Calculated properties

formula; case; theory; remark; result
substrate-free Hf₀.₅Zr₀.₅O₂ film with a thickness of 8 cation layers, cut parallel to the (110) plane of the polar Pca21 crystal; polar axis c, Hf and Zr in alternate planes, with 2 H2O taken up on each face per 37 Å² cell; one-shot HSE06 on r2SCAN+rVV10 orbitals and geometries; "this method missed its lab check; sensitive to the arrangement of H; the k-mesh can miss a band edge"; "ionisation energy (from the bulk band edge, face with the higher vacuum level) 7.56 eV; ionisation energy (from the bulk band edge, face with the lower vacuum level) 7.44 eV"
substrate-free HfO₂ film with a thickness of 4 cation layers, cut parallel to the (101) plane of the polar Pca21 crystal; polar axis c, with 3 H2O taken up on each face and 1 × (H⁺ taken off on the positive face and H⁺ added on the negative face) per 36 Å² cell; r2SCAN+rVV10; "not checked against measurements; sensitive to the arrangement of H; the k-mesh can miss a band edge"; "ionisation energy (polarization's positive face) 6.87 eV; ionisation energy (polarization's negative face) 5.72 eV; electron affinity (polarization's positive face) 2.06 eV; electron affinity (polarization's negative face) 0.91 eV; theoretical band gap (counting any surface states) 4.81 eV"
substrate-free ZrO₂ film 6 cation layers thick, cut parallel to the (010) plane of the monoclinic P21/c crystal; with 2 HCl taken up on each face per 27 Å² cell; one-shot HSE06 on r2SCAN+rVV10 orbitals and geometries; "this method missed its lab check; sensitive to the arrangement of H; the k-mesh can miss a band edge"; ionisation energy (from the bulk band edge, mean of both faces) 9.26 eV